formula & space group & theory & remark & result \\
\hline
Cs2Ni2As4O11 & P1, #1 & r²SCAN+U & - & crystal density 4.21 g/cm^3; ΔE vs. competing phases 18 meV atom⁻¹ \\
FeNi2Se4 & I-42m, #121 & r2SCAN & the magnetic order is undecided & magnetization M 0.00 μB per atom \\
Pt2CuGe & I4/mmm & r2SCAN & - & ΔHf -0.26 eV/atom \\
Be2Pt & Cmcm, #63 & r2SCAN & - & ΔHf -0.59 eV/atom \\
ZrCaN2 & R-3m, #166 & r2SCAN & - & magnetization M 0.00 μB per atom \\
KCuIO5 & C2/c & r2SCAN & - & max. atomic moment 0.60 μB; saturation magnetisation μ_0M_s 0.00 T; E(lowest non-FM order) − E(FM) -42 meV per magnetic atom \\
YPdZn2 & Pmmn & r2SCAN & - & ΔHf -0.59 eV/atom \\
BiLiSe2 & P-3m1, #164 & r²SCANh & - & ΔHf -0.80 eV/atom \\